Computed values

We ran DFT (LDA) on Hf2ZrTiGe4O16 (#25) (remark: doubtful: it includes the strain energy of another functional's geometry) and found that its excess enthalpy over a mechanical mixture of Imm2 HfTiGe2O8 and Imm2 HfZrGe2O8 is 5.316 meV atom⁻¹.